DFT results

1. tetragonal yttrium magnesium sulfide (Y8MgS4) [I4/m]: r2SCAN+rVV10 shortest Y–S distance 2.69 Å, shortest Y–Mg distance 3.38 Å
2. orthorhombic LaAu10Zn2 intermetallic [Fmmm]: DFT-r2SCAN bulk resistivity times mean free path along the axis where the product is largest 21.7 ×10⁻¹⁶ Ω m²
3. tetragonal FrCs8 intermetallic [I4/mmm]: DFT-r2SCAN electric field gradient Vzz at Fr 0.99 ×10²¹ V/m², η of the EFG at Fr 0.00
4. tetragonal dysprosium ruthenium silicide (DyRu2Si2) [I4/mmm]: DFT-r2SCAN elastic stiffness constant C11 289 GPa, elastic stiffness constant C12 128 GPa, elastic stiffness constant C13 101 GPa, elastic stiffness constant C33 241 GPa, elastic stiffness constant C44 77.4 GPa, elastic stiffness constant C66 127 GPa
5. monoclinic Ca2B2O5 [P2_1/c]: DFT-r2SCAN r2SCAN band gap without spin-orbit coupling 5.37 eV
6. orthorhombic CaY2Cu2AgIn3 [Amm2]: DFT-r2SCAN bulk elastic modulus 71 GPa
7. tetragonal Ta6RuRh intermetallic [I4/mmm]: DFT-r2SCAN interband ε2 at 3 eV 16, interband ε2 at 5 eV 14
8. La2In3Ge2 [C2/m]: DFT-r2SCAN ε′(633 nm) -5.1, optical dielectric constant (imaginary part, 633 nm) 23